Q: What does r2SCAN + spin-orbit coupling give for LaYMn4Si4 (P4/mmm)?
A: The magnetic anisotropy constant is 0.38 MJ/m³ and the magnetic anisotropy energy is 0.10 meV per magnetic atom.